We ran GGA-PBEsol on wurtzite GaAs in P63mc (on the lattice of AlAs) and found that its mean distance to the closest neighbouring atom is 2.458 angstrom and its mean distance between the gallium site and the 4 closest atoms is 2.460 angstrom.
We ran GGA-PBEsol on a sheet of SnSe (+4.5% biaxial strain in its plane) and found that its mean distance to the closest neighbouring atom is 2.681 angstrom, its distance between the outermost atomic planes is 2.680 angstrom, its shortest Se nearest-neighbour distance is 2.681 angstrom and its maximum distance from Se to its first-shell neighbors is 3.365 angstrom.
When GaAlNAs in P3m1 (in the GaAlNP lattice) is calculated with r²SCAN, the mean distance to the closest neighbouring atom is 2.022 angstrom and the mean distance between the arsenic site and the 4 closest atoms is 2.315 angstrom.
When HfSnSi2O8 in I-4m2 (in the HfGeSi2O8 lattice) is calculated with GGA-PBE, the mean distance to the closest neighbouring atom is 1.696 angstrom and the mean distance between the tin site and the 8 closest atoms is 2.173 angstrom.
We ran GGA-PBEsol on GeSi7 in Amm2 (+1% biaxial strain in the (100) plane, other dimensions held) and found that its mean distance to the closest neighbouring atom is 2.376 angstrom, its shortest Si nearest-neighbour distance is 2.369 angstrom and its maximum distance from Si to its first-shell neighbors is 2.416 angstrom.
When MnFe2Pd3 in Pmmm (in the MnFe2Ni3 lattice) is calculated with GGA-PBEsol, the mean distance to the closest neighbouring atom is 2.456 angstrom and the mean distance between the palladium site and the 12 closest atoms is 2.477 angstrom.
When MgAg2SiS4 in I-4 (+4.5% biaxial strain in the (001) plane, other dimensions held) is calculated with GGA-PBEsol, the mean distance to the closest neighbouring atom is 2.326 angstrom, the shortest Mg nearest-neighbour distance is 2.515 angstrom and the maximum distance from Mg to its first-shell neighbors is 2.515 angstrom.
We ran GGA-PBEsol on In2GaAl3N6 in Cm (shear strain of +4.5% between the [100] and [010] directions) and found that its mean distance to the closest neighbouring atom is 1.938 angstrom, its shortest Ga nearest-neighbour distance is 1.937 angstrom and its maximum distance from Ga to its first-shell neighbors is 2.019 angstrom.
We ran GGA-PBEsol on ordered Ga0.75Al0.25N in P3m1 (under uniaxial strain of +1.6% in the [0001] direction, other dimensions fixed) and found that its mean distance to the closest neighbouring atom is 1.935 angstrom, its shortest Ga nearest-neighbour distance is 1.944 angstrom and its maximum distance from Ga to its first-shell neighbors is 1.978 angstrom.
When ordered Sr0.5Ba0.5ZrO3 in P4/mmm is calculated with GGA-PBE (remark: doubtful), the mean distance to the closest neighbouring atom is 2.261 angstrom, the c-axis length is 8.388 angstrom and the mean distance between the zirconium site and the 6 closest atoms is 2.097 angstrom.
We ran GGA-PBE on tungsten mononitride in I4/mmm (+2.4% (001) biaxial strain, out-of-plane dimension fixed) and found that its mean distance to the closest neighbouring atom is 2.122 angstrom, its shortest W nearest-neighbour distance is 2.122 angstrom and its maximum distance from W to its first-shell neighbors is 2.122 angstrom.
We ran r²SCAN on Hf8C5 in R-3m (in the Ti8C5 lattice) and found that its mean distance to the closest neighbouring atom is 2.155 angstrom and its mean radius of the first coordination shell around the hafnium site is 2.157 angstrom.